Calculated properties

We ran r2SCAN+D3(BJ) on Al2Ga6TeS5Se2 (Cm) and found that its hole conductivity effective mass (directional harmonic mean) is 0.349 m0. We ran r²SCAN on Li$_2$ZnSi (F$\bar{4}$3m) and found that its hole conductivity effective mass (directional harmonic mean) is 0.122 m0.